First-principles data

## C8H8I4 in P21/c, +3% uniaxial strain along [010]
rVV10 results
calculated band gap: 2.21 eV

## Ti2Ru in P-3m1, No. 164
PBEsol+SOC results
magnetization M: 0.29 μB/atom

## Ti6Tl2O in Fm-3m, No. 225
HSE06 results
calculated minimum direct energy gap: 0.446 eV

## Mn4CoRh7Al4 in P-43m
r²SCAN results
magnetization M: 1.06 μB/atom

## LuSF in R-3m, No. 166
HSE06 results
calculated band gap: 3.38 eV

## Sb4Te2S in R-3m
rVV10 results
elastic tensor component C44: 24.73 GPa
Hill-averaged Poisson ratio: 0.275

## cubic K2SnCl6 in Fm-3m, No. 225, -2% biaxial strain in the (001) plane
r²SCAN results
elastic strain energy: 2.291 meV atom⁻¹
⟨σ∥⟩ (tension positive): -0.581 GPa

## Cd2SnSe3 in P-3m1, No. 164
GGA-PBEsol results
cell volume per atom: 23.7 Å3/atom

## RuAgF6 in R-3, No. 148
HSE06 results
calculated band gap: 2.42 eV

## MnAg3Se4 in I-42m, No. 121, spins ferromagnetic
LDA results
remark: doubtful: it includes the strain energy of another functional's geometry
heat of formation: 0.05 eV per atom

## SnGeSi4N8 in Pm, No. 6, -0.5% uniaxial strain along [100]
GFN1-xTB (tight binding) results
hole effective mass (harmonic mean over directions): 2.452 m0
elastic strain energy: 0.164 meV atom⁻¹
uniaxial stress (tension positive): -0.897 GPa

## PdPtNi4B2 in Amm2, +0.8% biaxial strain in the (001) plane
optB88-vdW results
DOS within ~0.2 eV of EF: 0.644 states/eV per atom

## BaCu2AlS4 in I-42m, No. 121
GGA-PBEsol results
cell volume per atom: 20.4 Å3/atom

## TaGeBi in P4/nmm, No. 129
LDA results
calculated band gap: 0.00 eV

## Rh3Ni3Ru2Al8 in P4mm, No. 99
GGA-PBEsol results
frequency of the lowest Γ-point optical mode (negative values denote imaginary frequencies): 104.6 cm^-1

## Ga2Te5 in C2/m, No. 12
GGA-PBEsol results
heat of formation: -0.05 eV per atom